DFT results

compound; case; functional; shortest bond length from Sb to hydroxide [Å]; longest bond length from Sb to hydroxide [Å]
uncharged aqueous species [Sb(OH)3]; singlet, trigonal-pyramidal structure; B3LYP-D4/C-PCM with no outer waters; 2.009; 2.023